crystal, system, theory, quadrupole coupling constant CQ(²⁷Al) [MHz], Voronoi atomic spin population ρ [electrons]
w-aluminium nitride, "scandium-nitrogen pair (Sc(Al)–N(i)), charge +2, spin 1/2, about Cs symmetry, nucleus: Al with 4 N at 1.86 to 1.92 Å, 3.37 Å from the atom with the most spin, mean of 2 alike", r²SCAN on HSE06 geometries, 4.21, 0.001